Within rev-vdW-DF2, CH3N(C)CH2CH2N(CH)CH3 adsorbed on NiAl(110) exposing both Al and Ni atoms is found to have a shortest bond from adsorbate C to surface Ni of 1.88 Å, a shortest bond from adsorbate C to surface Al of 2.03 Å, a shortest bond from adsorbate N to surface Al of 2.05 Å, a longest C-N bond length within the adsorbate of 1.51 Å and a C-C bond length within the adsorbate of 1.53 Å.
Within rev-vdW-DF2, CH3NCC(CH2)O on Ni-terminated δ-Ni2Si(100), axes b < a < c is found to have a shortest bond from adsorbate C to surface Ni of 1.91 Å, a shortest bond from adsorbate O to surface Si of 1.77 Å, a shortest bond from adsorbate N to surface Si of 1.84 Å, a shortest bond from adsorbate N to surface Ni of 2.11 Å, a longest C-C bond length within the adsorbate of 1.47 Å and a C-O bond length within the adsorbate of 1.39 Å.
Within rev-vdW-DF2, CHCHCO on the (111) surface of nickel is found to have a shortest bond from adsorbate C to surface Ni of 1.89 Å, a shortest bond from adsorbate O to surface Ni of 2.00 Å, a longest C-H bond length within the adsorbate of 1.11 Å, a longest C-C bond length within the adsorbate of 1.44 Å and a C-O bond length within the adsorbate of 1.28 Å.